Simulation summary

Crystal, System, Functional, Remark, Polarization reversal barrier [meV per formula unit], "ΔE between final and initial polarization states, E_final − E_initial, with dopants kept on their original sites [meV per formula unit]", "Spontaneous polarisation along c, taken as half the switched charge [μC/cm2]"
polar orthorhombic Hf₀.₅Zr₀.₅O₂ (space group Pca2_1) with 3.12% of the cations replaced by Y and 3.12% by P, "zero stress, one Hf₁₅Zr₁₅YPO₆₄ SQS supercell, coherent switching, oxygen moving across the cation planes, Pbcm pathway", r2SCAN, not checked against measurements, 167.8, 5.7, 75.4